DFT results

Q: What does RPBE//rev-vdW-DF2 give for the reaction CH3CH2I* → C2H5* + I* on Ir(111) precovered with 7.8 CO per nm² (1.03 nm² cell) (remark: the layer rearranges into a higher form than its reference, and a lower one may exist; the barrier may be too high, as the path starts above the reactants' lowest state; further bonds break past the saddle)?
A: The transition-state energy relative to the separately adsorbed products is 1.41 eV.

Q: What does optB88-vdW//rev-vdW-DF2 give for the elementary step CH3OH* → CH2OH* + H* on Cl-covered Mo(110) with 5.3 preadsorbed Cl atoms per nm² (supercell area of 1.12 nm²) (remark: the same calculation in rev-vdW-DF2 missed its lab check on clean surfaces' barriers; the layer rearranges into a higher form than its reference, and a lower one may exist; the barrier may be too high, as the path starts above the reactants' lowest state)?
A: The transition-state energy relative to the separately adsorbed products is 0.96 eV.

Task: estimate the optB88-vdW//rev-vdW-DF2 result for the reaction SiH3Cl* → SiH2Cl* + H* on Co/Si-terminated CoSi(100) precovered with 1.9 (EtCp) per nm² (1.56 nm² cell) (remark: the same calculation in rev-vdW-DF2 missed its lab check on clean surfaces' barriers).
Answer: transition-state energy relative to the separately adsorbed products 0.36 eV and saddle-point energy with respect to the gaseous reactant -1.14 eV

Task: estimate the rev-vdW-DF2 result for the reaction SiHCl3* → SiHCl2* + Cl* on Ni/Si-terminated NiSi(111) precovered with 7.8 Ni per nm² (1.16 nm² cell) (remark: this method missed its lab check on clean surfaces' barriers; an adsorbed state may be short-lived; only an estimate, as no saddle converged).
Answer: transition-state energy relative to the separately adsorbed products 1.26 eV

Task: estimate the RPBE//rev-vdW-DF2 result for the reaction SiH3Cl* → SiH3* + Cl* on Si-terminated CoSi2(111) precovered with 3.6 CO per nm² (1.12 nm² cell).
Answer: transition-state energy relative to the separately adsorbed products 1.29 eV, saddle-point energy with respect to the gaseous reactant 1.29 eV and change in transition-state energy from the clean surface, with both energies relative to the gas 0.15 eV

Q: What does r2SCAN+rVV10//rev-vdW-DF2 give for CH2N* → HCN* + H* on Ru/Si-terminated CsCl-type RuSi(110) with 14.4 Si/nm² preadsorbed (supercell area of 0.97 nm²) (remark: the same calculation in rev-vdW-DF2 missed its lab check on clean surfaces' barriers; the surface itself rearranges)?
A: The transition-state energy relative to the separately adsorbed products is 1.19 eV.

Q: What does r2SCAN+rVV10//rev-vdW-DF2 give for the reaction SiH4* + F* → SiH3* + HF* on Si-terminated Mo3Si(110) precovered with 17.7 F per nm² (supercell area of 1.35 nm²) (remark: the same calculation in rev-vdW-DF2 missed its lab check on clean surfaces' barriers; the surface itself rearranges; the layer rearranges into a higher form than its reference, and a lower one may exist; only an estimate, as no saddle converged)?
A: The transition-state energy relative to the separately adsorbed products is 1.09 eV.

Q: What does rev-vdW-DF2 give for the dissociation of adsorbed SiH3Cl into adsorbed SiH3 and adsorbed Cl on the Si-terminated (011) surface of IrSi (b < a < c setting) precovered with 5.1 F per nm² (supercell area of 1.57 nm²) (remark: this method missed its lab check on clean surfaces' barriers)?
A: The transition-state energy relative to the separately adsorbed products is 2.47 eV and the saddle-point energy with respect to the gaseous reactant is 1.07 eV.

Q: What does rev-vdW-DF2 give for the reaction Si3H8* → SiH3SiH2* + SiH3* on Si-terminated NbSi2(10-12) precovered with 7.8 CH3 per nm² (1.53 nm² cell) (remark: this method missed its lab check on clean surfaces' barriers; the surface itself rearranges; the layer rearranges into a higher form than its reference, and a lower one may exist; the saddle has no imaginary mode on a rigid slab; may include a further rebuilding of the surface; further bonds break past the saddle)?
A: The transition-state energy relative to the separately adsorbed products is 1.66 eV.

Q: What does RPBE//rev-vdW-DF2 give for the reaction Si2H6* → 2 SiH3* on Si-terminated tetragonal MoSi2(112) precovered with 3.6 (Cp) per nm² (supercell area of 1.65 nm²) (remark: the layer rearranges into a higher form than its reference, and a lower one may exist; the barrier may be too high, as the path starts above the reactants' lowest state; the search may have missed a lower arrangement of the layer)?
A: The transition-state energy relative to the separately adsorbed products is 1.93 eV.

Task: estimate the RPBE//rev-vdW-DF2 result for the reaction HCOOH* → HCO* + OH* on Ru(0001) precovered with 1.9 (MeCp) per nm² (supercell area of 1.59 nm²) (remark: an adsorbed state may be short-lived).
Answer: transition-state energy relative to the separately adsorbed products 0.84 eV

Task: estimate the optB88-vdW//rev-vdW-DF2 result for the reaction SiH3CH3* → CH3* + SiH3* on Si-terminated TaSi2(10-12) precovered with 7.9 CH3 per nm² (1.53 nm² cell) (remark: the same calculation in rev-vdW-DF2 missed its lab check on clean surfaces' barriers; the surface itself rearranges; the layer rearranges into a higher form than its reference, and a lower one may exist; the layer has a lower arrangement that the search missed; the barrier may be too high, as the path starts above the reactants' lowest state; counts from the reactant's rearranged layer; the top may be too high, as its layer is in a higher form than the reactant's; further bonds break past the saddle).
Answer: transition-state energy relative to the separately adsorbed products 1.85 eV

Task: estimate the r2SCAN+rVV10//rev-vdW-DF2 result for the NiCl2* → NiCl* + Cl* elementary reaction on Si-terminated NiSi2 ((111) facet) with an Cl precoverage of 8.7 per nm² (supercell area of 1.15 nm²) (remark: the same calculation in rev-vdW-DF2 missed its lab check on clean surfaces' barriers; the surface itself rearranges; the layer rearranges into a higher form than its reference, and a lower one may exist; the saddle has no imaginary mode on a rigid slab).
Answer: transition-state energy relative to the separately adsorbed products 1.01 eV

Task: estimate the optB88-vdW//rev-vdW-DF2 result for dissociation of adsorbed H2 into 2 adsorbed H on Rh(211) precovered with 2.2 hexafluoroacetylacetonate per nm² (1.78 nm² cell, hfac: hexafluoroacetylacetonate) (remark: the same calculation in rev-vdW-DF2 missed its lab check on clean surfaces' barriers; the layer rearranges into a lower form than its reference; the search may have missed a lower arrangement of the layer).
Answer: transition-state energy relative to the separately adsorbed products 0.61 eV